Simulation summary

AlIn3P3Sb in R3m was studied in r²SCAN, where its unit-cell edge length a equals 8.403 angstrom, its cell length c equals 10.38 angstrom, its density equals 4.600 g/cm3 and its average nearest-neighbor distance equals 2.501 angstrom.
Within r²SCAN, PbAuTeF in P4/nmm (at 6 GPa) is found to have a unit-cell edge length a of 4.135 angstrom, a cell length c of 9.623 angstrom, a density of 11.12 g/cm3, an average nearest-neighbor distance of 2.696 angstrom and an average distance from the Au site to its 8 nearest neighbors of 2.896 angstrom.
Zn4Cd2MgO7 in R3m was studied in r²SCAN, where its unit-cell edge length a equals 3.295 angstrom, its cell length c equals 57.85 angstrom, its density equals 5.704 g/cm3 and its average nearest-neighbor distance equals 1.987 angstrom.
Within r²SCAN, ReBa2H7 in Cm (+1.6% biaxial strain in the (001) plane) is found to have a unit-cell edge length a of 8.226 angstrom, a cell parameter along the b axis of 8.836 angstrom, a cell length c of 5.771 angstrom, a density of 5.276 g/cm3, an average nearest-neighbor distance of 1.903 angstrom and a shortest Re nearest-neighbour distance of 1.690 angstrom.
Within HSE, Cd5ZnMgTe7 in Cm (at 2 GPa) is found to have a unit-cell edge length a of 32.30 angstrom, a cell parameter along the b axis of 4.519 angstrom, a cell length c of 6.385 angstrom, a density of 5.615 g/cm3, an average nearest-neighbor distance of 2.737 angstrom and a shortest Cd nearest-neighbour distance of 2.792 angstrom.
Ba2HFI2 in P-4m2 (-0.8% uniaxial strain along [110]) was studied in r²SCAN, where its unit-cell edge length a equals 4.690 angstrom, its cell length c equals 7.949 angstrom, its density equals 5.208 g/cm3, its average nearest-neighbor distance equals 2.994 angstrom, its shortest F nearest-neighbour distance equals 2.701 angstrom and its longest F bond length in the first coordination shell equals 2.701 angstrom.
When AgIn2 (I4/mcm) is measured, a = 6.883, c = 5.615 Å (CuAl2 type). φ-AgIn2 in I4/mcm was studied in r²SCAN (remark: doubtful: the k-mesh, or the interpolation on it, may be too coarse), where its unit-cell edge length a equals 6.853 angstrom and its cell length c equals 5.735 angstrom.
NiPdP in P-62m was studied in r²SCAN, where its unit-cell edge length a equals 5.973 angstrom, its cell length c equals 3.634 angstrom, its density equals 8.700 g/cm3, its average nearest-neighbor distance equals 2.330 angstrom and its mean nearest-neighbour (NN) distance of palladium for a coordination number of 11 equals 2.665 angstrom.
Within r²SCAN, Mg3ZnO4 in C2/m (at 1.5 GPa) is found to have a unit-cell edge length a of 9.856 angstrom, a cell parameter along the b axis of 2.975 angstrom, a cell length c of 5.148 angstrom, a density of 4.521 g/cm3, an average nearest-neighbor distance of 2.093 angstrom and a shortest Mg nearest-neighbour distance of 2.085 angstrom.
Within r²SCAN, Al3PtTaTi in Amm2 is found to have a unit-cell edge length a of 3.885 angstrom, a cell parameter along the b axis of 3.876 angstrom, a cell length c of 12.42 angstrom, a density of 8.963 g/cm3 and an average nearest-neighbor distance of 2.744 angstrom.
Within r²SCAN, NbPb2ScO6 in Amm2 is found to have a unit-cell edge length a of 8.063 angstrom, a cell parameter along the b axis of 5.840 angstrom, a cell length c of 5.946 angstrom, a density of 7.689 g/cm3 and an average nearest-neighbor distance of 2.033 angstrom.
ZrTiSi in I4/mmm was studied in r²SCAN, where its unit-cell edge length a equals 3.778 angstrom, its cell length c equals 14.76 angstrom, its density equals 5.271 g/cm3, its average nearest-neighbor distance equals 2.710 angstrom, its shortest Zr nearest-neighbour distance equals 2.765 angstrom and its longest Zr bond length in the first coordination shell equals 2.828 angstrom.